Calculated properties

1. SiH$_3$N(CH$_3$)$_2$ + Si$_2$H$_6$ → CH$_3$N(CH$_3$)SiH$_2$SiH$_3$ + SiH$_4$ (silylation, gas phase): ωB97X-D3(BJ) Si-H distance (reacting bond in the first reactant) 1.49 Å, Si-H Mayer bond order (reacting bond in the first reactant) 0.95, Hirshfeld charge on the Si in the first reactant 0.34 e, Si-Si distance (reacting bond in the second reactant) 2.33 Å, Si-Si Mayer bond order (reacting bond in the second reactant) 0.95, Hirshfeld charge on the Si at the reaction site in the second reactant 0.2 e